{"compound": "hexagonal Gd₄NSe₃Cl₃", "space_group": "P6₃mc", "method": "PBE+U", "unit cell dimension a [Å]": 9.324, "unit cell dimension c [Å]": 6.967}